DFT-r2SCAN predicts that a Ga substitutional on Sn (GaSn) (next to 3 Ge and 1 Sn) in Sn5SiGe6 in P1, triclinic (substituted fraction x = 1/10) has an energy of substitution of -0.16 eV. r²SCAN+rVV10 predicts that the (10-11) facet of V6Fe7 in R-3m, rhombohedral (film 7.8 angstroms in thickness) (remark: doubtful) has a work function of 4.13 eV. DFT-r2SCAN predicts that the (11-20) facet of AuPd2InSn2 in P-3m1, trigonal (film 9.1 angstroms in thickness) has a work function of 4.63 eV. DFT-r2SCAN predicts that a neutral Nb-on-Pt antisite in NbMo4Pt2Cu in P-4m2 (32-atom cell) has a mean radial displacement of the defect's first coordination shell (positive outward) of 0.010 Å and a greatest distance moved by any host atom of 0.152 Å. DFT-PBEsol gives neutral W on the Nb site (WNb) (site 2 of 5) in Nb14WZn in P4/mmm, tetragonal (32 atoms per supercell) a density of states N(E) averaged over approximately EF ± 0.4 eV of 1.026 states/eV per atom. DFT-r2SCAN predicts that the (010) facet of CuMnBiSe3 in P2_1/m, monoclinic (film 7.9 angstroms in thickness) (remark: not the ground state) has a net magnetic moment μ of 0.83 μ_B/atom. DFT-r2SCAN gives neutral Au on the Sn site (AuSn) in Pd9AuSn2 in P4/mmm, tetragonal (24-atom cell, chemical potentials of the pure elements) an E_form of 1.52 eV. MACE-MPA-0 (machine-learned potential) gives Y3AuZn2AlGa2 in Amm2, orthorhombic a cell volume per atom of 20.6 Å³ per atom. OFR2 gives a neutral Zr monovacancy (VZr) (site 1 of 5) in Hf2Zr5C3N4 in Cm, monoclinic (42 atoms per supercell) a density of states N(E) averaged over approximately EF ± 0.4 eV of 0.236 states/eV per atom. DFT-PBEsol predicts that the (11-20) surface of CuZnOS in P3m1 (6.6 Å film) has a density of states N(E) averaged over approximately EF ± 0.2 eV of 0.454 states/eV per atom. DFT-r2SCAN predicts that the (001) facet of Ag2TeO3 (silver tellurite) in P2_1/c, monoclinic (film 3.6 angstroms in thickness) has an average nearest-neighbour interatomic distance of 1.983 Å, a vertical distance between the film's topmost and bottommost nuclei of 3.473 Å and a minimum nearest-neighbour distance of 1.860 Å. DFT (LDA) predicts that Bi substituting for S in TaSnSSe3 in P3m1 (1 in 4) has a density of states N(E) averaged over approximately EF ± 0.4 eV of 0.349 states/eV per atom.